Simulation summary

Crystal; Symmetry; Functional; Remark; Formation energy [eV/atom]
ZrVC2; P4/mmm; SCAN; doubtful: it includes the strain energy of another functional's geometry; -0.57
HfTi2C2N; P-3m1; DFT (PBEsol); -; -1.26
tetragonal ordered Hf0.25Zr0.75C; #123; DFT (PBEsol); -; -0.95
trigonal Cu2ZnO3 (copper zinc oxide); #164; r2SCAN meta-GGA; -; -0.88
tetragonal ordered RuGe0.5Si0.5; #123; r2SCAN meta-GGA; -; -0.42
GaB2P3; I-4m2; DFT (PBEsol); -; -0.24
WVC2; P-3m1; DFT (PBEsol); -; -0.14
hexagonal Zr2CN; #187; DFT (PBE); doubtful: it includes the strain energy of another functional's geometry; -1.22